formula	symmetry	case	functional	remark	result
Fe2Pt2O7	C2/c, monoclinic	-	r2SCAN+U	-	bulk modulus K 232 GPa
Hg3Se2S(10-1) surface	C2, monoclinic	-	r2SCAN+rVV10	-	γ_surf 0.36 J/m2
Ba4Bi3F4	I4/mmm, tetragonal	-	r2SCAN+rVV10	-	calculated density 6.52 g/cm3; signed distance to the hull of all other phases (positive above) 61 meV atom⁻¹; cohesive energy 4.50 eV per atom; DOS(EF) 0.26 per eV per atom
Rb2Mo3O10	C2/c	-	r²SCAN	-	formation energy -2.21 eV per atom
Zr2PTe2	R-3m, rhombohedral	-	r2SCAN+D4	-	formation energy -1.29 eV per atom
FeGa3(101) surface	P4_2/mnm, tetragonal	spin polarisation off	r²SCAN	may be polar	γ_surf 1.61 J/m2
BiBr3	R-3c, rhombohedral	-	G0W0 with spin-orbit coupling	-	computed VBM–CBM gap 1.99 eV
Mg2Ga2SeS4	P-3m1, trigonal	-	r2SCAN+rVV10	-	formation energy -1.16 eV per atom
π-TbBO3	C2/c, monoclinic	-	r2SCAN, quasi-harmonic to first order	-	αV/3 at 300 K (r2SCAN) 6.6 10⁻⁶/K; linear thermal expansivity α averaged from 300 K to 1000 K using the r2SCAN meta-GGA 8.1 10⁻⁶/K; mode-averaged Grüneisen parameter at 300 K calculated with the r²SCAN functional 1.44; (∂P/∂T)_V at 300 K (r2SCAN) 3.42 MPa/K; αa (300 K, r2SCAN) 8.1 10⁻⁶/K; αb (300 K, r2SCAN) 8.3 10⁻⁶/K
CdAsP	I2_12_12_1, orthorhombic	-	HSE	-	computed VBM–CBM gap 1.15 eV
Zn3MnO4	P3m1	-	r2SCAN+U	-	calculated density 5.37 g/cm3; signed distance to the hull of all other phases (positive above) 10 meV atom⁻¹
AgHgInS3(100) surface	C222_1, orthorhombic	-	r2SCAN+rVV10	-	VBM depth below vacuum 5.71 eV
LaTiSbO6	P312, trigonal	-	r2SCAN+U	-	calculated density 5.47 g/cm3; signed distance to the hull of all other phases (positive above) 6 meV atom⁻¹
hcp Au	P63/mmc	-	r²SCAN	-	net spin moment 0.00 μ_B/atom
MgTeS3	R3c, rhombohedral	-	r2SCAN+rVV10	without LO-TO splitting	highest phonon wavenumber at q = 0 (without LO–TO splitting) 348 cm-1
cuprite (Cu2O)	-	(110) facet	r²SCAN	-	γ_surf 0.99 J/m2